Calculated properties

crystal & system & theory & remark & result \\
\hline
a free-standing (001) film of 6 cation layers cut from tetragonal (P42/nmc) ZrO2 & indexed on a 3.6 × 3.6 × 5.2 Å cell, with 1 × (O replaced by 2 F) on each face per 26 Å² cell & r2SCAN on r2SCAN+rVV10 geometries & not checked against measurements; the film left that phase as it relaxed, and what it became depends on the search & area-normalized excess energy ΔE/2A (average of both faces, relative to the crystal and free HF and H2O at 0 K) -0.237 J m-2; E − E_ref (ref.: bulk monoclinic P21/c with isolated HF and H2O at 0 K) 16.1 meV per cation; total-energy change per oxygen atom of the bare film replaced by 2 F, with uptake of HF and release of H2O (exothermic if negative) -2.616 eV; abs. face-to-face vacuum-level offset 0.00 eV \\
vacuum-separated HfO2 (001) slab containing 6 cation planes and constructed from the non-centrosymmetric orthorhombic structure (space group Pca2_1) & 2 NH3 added per 26 Å² cell on each of the two surfaces, polar c axis, (+) and (−) faces those of the as-cut slab & PBEsol on r2SCAN+rVV10 geometries & not checked against measurements; the film left that phase as it relaxed, and what it became depends on the search & surface excess energy per unit area relative to the parent crystal and gaseous NH3 at 0 K, averaged over both sides 0.344 J m-2; energy with respect to the bulk monoclinic (P21/c) phase and isolated NH3 at 0 K 153.7 meV per cation \\